Computed values

Formula & Space group & Method & Formation energy [eV per atom] \\
\hline
Rb₃AuI₂ & No. 71 & PET-MAD-S 1.6 (machine-learned potential) & -1.30 \\